{"formula": "the aqueous equilibrium [Co(OH)3(H2O)]⁻ ⇌ [Co(OH)4]²⁻ + H⁺", "xc": "r2SCAN-D4/SMD//B3LYP-D4 with no outer waters and a literature proton hydration energy", "remark": "the same calculation in ωB97M-V/SMD missed its lab check; the method's mean absolute error on like measurements is 4.0 log units", "dissociation constant (pKa, 25 °C)": 18.0}
{"formula": "aqueous equilibrium [Ce(H2PO4)(H2O)7]²⁺ + H2O ⇌ [Ce(HPO4)(H2O)8]⁺ + H⁺", "case": "ligand, in any protonation state: phosphate", "xc": "LC-ωPBE-D3(BJ)/SMD//B3LYP-D4 with no outer waters and a literature proton hydration energy", "remark": "the same calculation in ωB97M-V/SMD missed its lab check; the method's mean absolute error on like measurements is 4.1 log units", "dissociation constant (pKa, 25 °C)": 5.7}
{"formula": "acid dissociation [Ga(NO3)(H2O)5]²⁺ ⇌ [Ga(NO3)(OH)(H2O)4]⁺ + H⁺ in water", "case": "ligand, in any protonation state: nitrate", "xc": "ωB97M-V/C-PCM//B3LYP-D4 with no outer waters and a literature proton hydration energy", "remark": "the same calculation in ωB97M-V/SMD missed its lab check", "dissociation constant (pKa, 25 °C)": -9.3}
{"formula": "the aqueous equilibrium [Y(OH)(H2O)7]²⁺ ⇌ [Y(OH)2(H2O)5]⁺ + H2O + H⁺", "xc": "r2SCAN-D4/SMD//B3LYP-D4 with 12 explicit outer waters", "remark": "the same calculation in ωB97M-V/SMD missed its lab check; the method's mean absolute error on like measurements is 2.6 log units", "dissociation constant (pKa, 25 °C)": 7.0}